Calculated properties

Calculations on a C atom (bonded to H, C and N; one of 2 alike) of intact adsorbed 1,3-dimethylimidazol-2-ylidene on a-SiO2 (4.1 Si-CH3/nm²) (coverage 0.69 per nm²) with r2SCAN+rVV10 (remark: one small patch, and a learned potential made the glass) yield a C-H bond distance of 1.08 Å, a carbon–carbon bond length of 1.35 Å, a C-N bond distance of 1.37 Å and a vertical position with respect to the top non-H surface atom prior to adsorption of 0.1 Å.

Calculations on a free-standing (001) slab of antipolar orthorhombic (Pbca) ZrO2 with 6 cation layers (indexed on a 10.1 × 5.3 × 5.1 Å cell, in-plane lattice relaxed, with areas as cut, bare) with r2SCAN+rVV10 (remark: not checked against measurements; the k-mesh can miss a band edge) yield an E_vac − E_VBM averaged over both surfaces of 6.97 eV, an electron affinity referenced to the mean vacuum level of the two surfaces of 3.11 eV and a computed band-gap energy (counting any surface states) of 3.86 eV.

Calculations on the gas-phase dissociative ionization e⁻ + InMe2(iBu) → InMe(iBu)⁺ + CH3 + 2 e⁻ with PBE0-D3(BJ)//ωB97X-D3(BJ) (remark: not checked against measurements) yield a thermochemical onset at 0 K of 8.13 eV.

With transition-state theory on r2SCAN+rVV10, we obtain for bis(2,4-dimethylpentadienyl)ruthenium adsorbed on a full inhibitor layer of aniline (bound by aniline → C6H6N* + ½ H2; 1.9 per nm²), less one molecule per cell, on clean ruthenium (0001) surface (1.57 nm² cell, gas at 10 Pa) (remark: not checked against measurements; with estimated vibrations) a log10 of the fractional coverage of physisorbed or chemisorbed intact molecules in equilibrium with the gas at 250 °C, not counting reactions of 0.0.

Calculations on NiAl (space group Pm-3m) (in compression along [100], other stresses relaxed) with r2SCAN meta-GGA (remark: past the first instability in r2SCAN) yield a volumetric strain (expansion positive) under 24% compressive strain of -9.8 %, a volumetric strain (expansion positive) under 26% compressive strain of -10.7 %, a volumetric strain (expansion positive) under 28% compressive strain of -11.3 % and a volumetric strain (expansion positive) under 30% compressive strain of -11.0 %.

Calculations on trigonal Ti6O (space group P-31m, trigonal) (r2SCAN structure) with LAK yield an areal ballistic conductance for transport normal to the (0001) plane of 0.481 ×10¹⁵ S/m², an areal ballistic conductance for transport normal to the (10-10) plane of 0.320 ×10¹⁵ S/m², an areal ballistic conductance for transport normal to the (11-20) plane of 0.322 ×10¹⁵ S/m² and an areal ballistic conductance for transport normal to the (10-11) plane of 0.444 ×10¹⁵ S/m².

With rev-vdW-DF2, we obtain for the reaction Ru(CO)5(g) + 6 AlH3(N(CH3)3)(g) → RuAl6(s) + 6 N(CH3)3(g) + 5 CO(g) + 9 H2(g) (remark: this method missed its lab check, putting depositions too far uphill) a ΔE_el for the reaction of 1.31 eV, a Gibbs free energy change at 200 °C for gaseous reactants and products each at 1 bar of -7.01 eV, a Gibbs free energy change at 300 °C for gaseous reactants and products each at 1 bar of -8.61 eV and a Gibbs free energy change at 400 °C for gaseous reactants and products each at 1 bar of -10.21 eV.

With HSE06 ΔSCF on r2SCAN+rVV10 geometries, we obtain for an F atom (bonded to B; one of 2 alike) of intact adsorbed BF3 on InGaZnO4 (amorphous, bare surface) (coverage 0.86 per nm²) (remark: its lab check passed, but had no case like this; one small patch, and a learned potential made the glass) a F 1s core-level binding energy (CLBE, from the surface's pre-adsorption vacuum level, aligned to one measured peak) of 691.74 eV.

Calculations on a C atom (in C2H4O; bonded to H, O and C, and to N of the surface) of reacted MeCHO (turned into C2H6NO (with NH2 from the slab, on Si)) on amorphous Si2N2O with 1.7 NH2, 3.4 OH and 3.4 NH per nm² (coverage 0.85 per nm²) with r2SCAN ΔSCF on r2SCAN+rVV10 geometries (remark: not checked against measurements; one small patch, and a learned potential made the glass; the surface is metastable, as it has a lower form; other products may be lower) yield a core-level C 1s binding-energy shift (relative to C bonded to H, O and C in gaseous MeCHO) of -1.52 eV, an initial-state part of the C 1s shift (relative to C bonded to H, O and C in gaseous MeCHO) of 0.17 eV and a final-state (screening) part of the C 1s shift (relative to C bonded to H, O and C in gaseous MeCHO) of -1.69 eV.

Calculations on Ti-site Cu (CuTi) in antiferrodistortive SrTiO3 (charge -1, spin 1, about C1 symmetry, nucleus: Sr with 12 O at 2.67 to 2.87 Å, 3.34 Å from the atom with the most spin, mean of 6 alike) with r2SCAN on HSE06 geometries (remark: some of the distortion may be the host's own; the isotropic part lacks core polarization) yield an a_iso(⁸⁷Sr) of 0.85 MHz and a dipolar hyperfine coupling constant T of ⁸⁷Sr (A∥ = a_iso + 2T) of -0.04 MHz.

Calculations on Mg-site Ce (CeMg) in MgO (charge +2, no free-carrier scattering, 1e20 defects/cm³) with HSE06 (partly with r2SCAN force constants) + T-matrix and Boltzmann transport (remark: the same calculation in r2SCAN missed its lab check on dopants that give free carriers; the defect's scattering is probably a little low) yield a lattice thermal conductivity κ_L at room temperature for a boundary mean free path of 20 nm of 14.9 W m⁻¹ K⁻¹, a lattice thermal conductivity κ_L at room temperature for a boundary mean free path of 100 nm of 21.6 W m⁻¹ K⁻¹ and a lattice thermal conductivity κ_L at room temperature for a boundary mean free path of 1000 nm of 28.0 W m⁻¹ K⁻¹.

With r2SCAN meta-GGA, we obtain for polar orthorhombic (Pca21) Hf0.5Zr0.5O2 with Ca on 6.25% of the cation sites and compensating vacancies on 3.12% of the O sites ((001) film at 0% biaxial strain, one quasi-random Hf15Zr15Ca2O62 cell, single domain, axis 1 the long one and 3 along the polarization as counted from fluorite) (remark: not checked against measurements) an effective piezoelectric coefficient d33,f of a clamped film along the film normal of -2.73 pm/V.

Calculations on ZrO2:Sm (Pca2₁, 18.8% cation-site substitution, 4.69% of O sites vacant for charge balance) (stress-free, one quasi-random Zr26Sm6O61 cell) with r2SCAN+rVV10 (remark: the polar phase is strongly distorted) yield a mean net Bader charge of Sm of 2.20 e, a mean net Bader charge of Zr of 2.68 e and a mean net Bader charge of O of -1.36 e.

With HSE06 hybrid DFT, we obtain for K on Ge's site in zinc-blende GeSi (space group F-43m) (remark: a further charge may be stable) an upper limit of the stable charge-state range of 0.00 e.

Calculations on the gas-phase dissociation ZrCl4(thf) → ZrCl3(thf) + Cl (thf: tetrahydrofuran) with ωB97M-V//ωB97X-D3(BJ) (remark: not checked against measurements) yield a BDE at 0 K of 4.72 eV.

Calculations on an interstitial H atom (H_i) in β-Si3N4 (space group P6_3/m, hexagonal) (net spin 0 μB at charge +1 and 1 μB at charge 0, in a metastable form at charge +1) with r2SCAN meta-GGA (remark: one charge is never the lowest (negative U); this method missed its lab check) yield a (1+/0) charge transition level above the VBM of 2.80 eV and a (1+/0) charge transition level below the CBM of 2.19 eV.